Computed values

potassium iron gold bromide K₂FeAuBr₆ (No. 2) / r²SCAN+rVV10 / magnetization M 0.00 μB per atom
orthorhombic Ga₂Se₃ / r²SCAN+rVV10 / magnetization M 0.00 μB per atom